Calculated properties

With HSE06 on r2SCAN geometries, we obtain for an O atom (neighbours In at 2.09 Å (which has 5 O), In at 2.10 Å (5 O), In at 2.14 Å (5 O); 2.63 Å from the defect) at an O vacancy (charge +2; the missing O was bonded to 2 In and 2 Zn; nearest metals Zn at 2.2 Å, In at 2.4 Å, In at 2.4 Å, Ga at 3.0 Å and Zn at 3.5 Å) in InGaZnO₄ (amorphous) (remark: such values missed their lab check; a learned potential made the glass; includes a lasting rearrangement of the glass) an oxygen-17 quadrupolar coupling C_Q of 4.33 MHz and an asymmetry parameter η of the electric field gradient tensor of 0.29.